Simulation summary

BaMg₂As₂(101̄1)/barium hydride (011) junction by r²SCAN+rVV10 with HSE06 band edges → valence offset (film less substrate) 1.90 eV, conduction offset (film less substrate) -0.409 eV
BaZrN₂(001)/barium stannate (100) junction by r²SCAN+rVV10 with HSE06 band edges → valence offset (film less substrate) 1.64 eV, conduction offset (film less substrate) 1.04 eV
potassium chloride (100)/strontium titanate (100) junction by r²SCAN+rVV10 with HSE06 band edges → valence offset (film less substrate) -0.387 eV, conduction offset (film less substrate) 2.87 eV
silicon(110)/SrCu₂O₂(100) junction by r²SCAN+rVV10 with HSE06 band edges → valence offset (film less substrate) 1.02 eV, conduction offset (film less substrate) -0.958 eV